First-principles data

At the LDA (VWN) level, rutile zinc difluoride (+1.6% [100] uniaxial strain) shows a calculated E_g (direct) of 3.388 eV. In experiments on unstrained ZnF2 (P42/mnm), the band gap is 7.0 eV.